First-principles data

- dimerized Si(100) (2×1) precovered with one H per dimer atom and loaded with an additional 3.4 HCl per nm², recoil ejection of H from the surface, momentum imparted along the outward normal to H lying 2.10 Å below the uppermost atom and held to the surface by 1 H-Si bond, 1.18 nm² surface cell at 0 K: r2SCAN molecular dynamics (remark: not checked against measurements) estimated residual outward kinetic energy of H after escape, for a recoil energy of 3.711 eV 0.10 eV, estimated residual outward kinetic energy of H after escape, for a recoil energy of 5.193 eV 1.63 eV